The N–vacancy complex (N_O–V_O) in tetragonal germanium(IV) oxide (charge 0, spin 1/2, about C2v symmetry, nucleus: Ge with 5 O at 1.83 to 1.87 Å, with the most spin) was studied in DD-PBE0 on HSE06 geometries (remark: this charge is never the stable one; the isotropic part lacks core polarization), where its ⁷³Ge Fermi contact hyperfine interaction equals -148 MHz and its anisotropic ⁷³Ge hyperfine coupling constant b (A∥ = a + 2b) equals -5.18 MHz. The Ge–Si complex (Ge_Si–Si_N) in beta-trisilicon tetranitride (charge +2, spin 1/2, on the N site with 3 Si at a mean 1.74 Å, about Cs symmetry, nucleus: Ge with 5 N at 2.50 to 2.87 Å and 3 Si at 2.50 to 2.83 Å, part of the defect and with the most spin) was studied in PBEsol on HSE06 geometries (remark: the isotropic part lacks core polarization), where its ⁷³Ge Fermi contact hyperfine interaction equals 11.5 MHz and its anisotropic ⁷³Ge hyperfine coupling constant b (A∥ = a + 2b) equals -19.3 MHz. Within DFT-HSE06, interstitial H in diamond-cubic Ge [Fd-3m] (at the measured lattice, charge 0, spin 1/2, about D3d symmetry, nucleus: Ge with 4 Ge at 2.45 Å, 6.95 Å from the atom with the most spin, mean of 6 alike) (remark: this charge is never the stable one; probably depends on the cell's size; the isotropic part lacks core polarization) is found to have a ⁷³Ge Fermi contact hyperfine interaction of -3.32 MHz and an anisotropic ⁷³Ge hyperfine coupling constant b (A∥ = a + 2b) of -0.04 MHz. Ge on C's site next to S on C's site in C [Fd-3m] (charge -1, spin 1/2, about Cs symmetry, nucleus: Ge with 3 C at 1.77 to 1.78 Å and 1 S at 1.98 Å, part of the defect, 2.71 Å from the atom with the most spin) was studied in DD-PBE0 on HSE06 geometries (remark: the isotropic part lacks core polarization), where its ⁷³Ge Fermi contact hyperfine interaction equals -15.1 MHz and its anisotropic ⁷³Ge hyperfine coupling constant b (A∥ = a + 2b) equals -0.29 MHz. C on O's site next to Ge on Al's site in α-Al2O3 [R-3c] (charge 0, spin 1/2, about C1 symmetry, nucleus: Ge with 1 C at 1.83 Å and 5 O at 1.88 to 2.09 Å, part of the defect, 1.83 Å from the atom with the most spin) was studied in DFT-HSE06 (remark: the isotropic part lacks core polarization), where its ⁷³Ge Fermi contact hyperfine interaction equals 27.2 MHz and its anisotropic ⁷³Ge hyperfine coupling constant b (A∥ = a + 2b) equals -1.10 MHz. Within PBEsol on HSE06 geometries, the P–P complex (P_Ge–P_Si) in zinc-blende SiGe (an ordered alloy, charge +1, spin 1/2, about C3v symmetry, nucleus: Ge with 4 Si at 2.40 Å, 5.98 Å from the atom with the most spin, mean of 3 alike) (remark: the isotropic part lacks core polarization) is found to have a ⁷³Ge Fermi contact hyperfine interaction of -10.5 MHz and an anisotropic ⁷³Ge hyperfine coupling constant b (A∥ = a + 2b) of -0.49 MHz. Within r2SCAN on HSE06 geometries, the Ge–Nb complex (Ge_Zr–Nb_Zr) in monoclinic zirconium(IV) oxide [P2_1/c] (charge -2, spin 1/2, about C1 symmetry, nucleus: Ge with 3 O at 1.95 to 2.02 Å, part of the defect, 3.09 Å from the atom with the most spin) (remark: the isotropic part lacks core polarization) is found to have a ⁷³Ge Fermi contact hyperfine interaction of 5.62 MHz and an anisotropic ⁷³Ge hyperfine coupling constant b (A∥ = a + 2b) of -0.25 MHz.